| compound | system | theory | remark | ¹⁷O quadrupolar coupling constant C_Q [MHz] |
|---|---|---|---|---|
| amorphous InGaZnO4 | O atom (bonded to 1 In, 1 Ga and 2 Zn at 1.81 to 2.58 Å), defect-free, quenched sample 3 | LAK on r2SCAN geometries | such values missed their lab check; a learned potential made the glass | -3.17 |